{"compound": "(1 0 1) Ag2BiBrClF3 surface", "space_group": "P-1", "method": "DFT-r2SCAN", "remark": "perhaps lowered by a distortion", "E_surf [J/m²]": 0.18}
{"compound": "(1 1 0) Bi3LiO8 surface", "space_group": "Immm", "method": "r2SCAN+rVV10", "E_surf [J/m²]": 0.77}
{"compound": "Mn4RuSiB2", "space_group": "I4/mcm", "system": "(114) surface", "method": "DFT-r2SCAN", "E_surf [J/m²]": 2.28}
{"compound": "(11-20) Cd5SeTe4 surface", "space_group": "P3m1", "method": "r2SCAN+rVV10", "E_surf [J/m²]": 0.33}
{"compound": "(0 0 1) Cd4Se3Te surface", "space_group": "Pmm2", "method": "r2SCAN+rVV10", "E_surf [J/m²]": 0.54}
{"compound": "(1 0 0) Hf2Se3 surface", "space_group": "Fddd", "method": "DFT-r2SCAN", "E_surf [J/m²]": 0.51}
{"compound": "(3 1 -1) GdHg7LiS8Se8Zn7 surface", "space_group": "Cm", "method": "r2SCAN+rVV10", "E_surf [J/m²]": 0.47}
{"compound": "(1 0 0) Al4Au3Pd3Zn2 surface", "space_group": "P4/mmm", "method": "DFT-r2SCAN", "E_surf [J/m²]": 1.02}
{"compound": "(02-21) Co3MnScTa surface", "space_group": "R3m", "method": "DFT-r2SCAN", "E_surf [J/m²]": 2.34}
{"compound": "Na3Be2ZnP3", "space_group": "P-62m", "system": "(10-12) surface", "method": "DFT-r2SCAN", "E_surf [J/m²]": 0.72}
{"compound": "K3Na3LiAl3Ge2O12", "space_group": "P1", "system": "(001) surface", "method": "DFT-r2SCAN", "remark": "may be polar", "E_surf [J/m²]": 0.97}
{"compound": "(0 0 1) AlGaHf2 surface", "space_group": "I41md", "method": "DFT-r2SCAN", "E_surf [J/m²]": 1.75}
{"compound": "(2 1 1) Ge5Pt5Ta4 surface", "space_group": "I-4", "method": "DFT-r2SCAN", "remark": "may be polar", "E_surf [J/m²]": 1.87}
{"compound": "(0 1 1) HfO8Ti3 surface", "space_group": "C222", "method": "r2SCAN+rVV10", "E_surf [J/m²]": 1.24}
{"compound": "(1 0 2) In2SiTe surface", "space_group": "I-42d", "method": "r2SCAN+rVV10", "E_surf [J/m²]": 0.67}
{"compound": "(01-13) In3Pt2 surface", "space_group": "P-3m1", "method": "DFT-r2SCAN", "E_surf [J/m²]": 0.85}
{"compound": "(1 1 1) Pt7Rh9Ta4 surface", "space_group": "Pm", "method": "DFT-r2SCAN", "E_surf [J/m²]": 2.28}
{"compound": "(0001) Mg4Te6Y surface", "space_group": "P-3m1", "method": "DFT-r2SCAN", "E_surf [J/m²]": 0.19}
{"compound": "(1 2 3) Al13Ge2Zr5 surface", "space_group": "I-4", "method": "DFT-r2SCAN", "E_surf [J/m²]": 1.37}
{"compound": "(1 1 2) GaTa surface", "space_group": "Cmcm", "method": "DFT-r2SCAN", "E_surf [J/m²]": 2.08}
{"compound": "(1 1 0) Al7Cu24Sc surface", "space_group": "Fm-3m", "method": "DFT-r2SCAN", "E_surf [J/m²]": 1.54}
{"compound": "(1 1 2) SiTi surface", "space_group": "I41/amd", "method": "DFT-r2SCAN", "E_surf [J/m²]": 1.55}
{"compound": "CaHf2ZrN4", "space_group": "P63/mmc", "system": "(10-10) surface", "method": "DFT-r2SCAN", "E_surf [J/m²]": 1.80}
{"compound": "aktashite (As4Cu6Hg3S12)", "system": "(13-44) face", "method": "DFT-r2SCAN", "remark": "may be polar", "E_surf [J/m²]": 0.32}